Calculated properties

| crystal | case | theory | remark | E$_{B}$(Hf 4f7/2) (adsorbate-free surface E$_{vac}$ = 0, calibrated to one experimental line) [eV] |
|---|---|---|---|---|
| hydroxylated monoclinic HfO2(-111), with 2.3 terminal OH and 2.3 bridging OH per nm² | surface Hf atom (bonded to 6 O, and to I of the adsorbate; 1.9 Å below the adsorbate-free surface's top heavy atom; one of 2 alike) beside the adsorbed product of the step O-H* + HfI4 → O-HfI3* + HI, coverage 0.76 per nm² | PBEsol ΔSCF on r2SCAN+rVV10 geometries | its lab check passed, but had no case like this; its calibration, in a metal, may not carry over; the product may have lower forms; less sure for a transition metal in a compound | 20.99 |